Simulation summary

Task: estimate the r2SCAN+rVV10 result for RuO4 adsorbed on a full inhibitor layer of acetylacetone (enol) (bound by Hacac → C5H7O2* + ½ H2; 2.5 per nm²), less one molecule per cell, on pristine Ru(0001) (1.57 nm² supercell).
Answer: shortest distance from the molecule's O to the surface's Ru 1.92 Å, z-position of the precursor Ru relative to the top heavy atom of the undisturbed layer -0.1 Å and net molecular charge in the adsorbed state (Bader partitioning) -1.86 e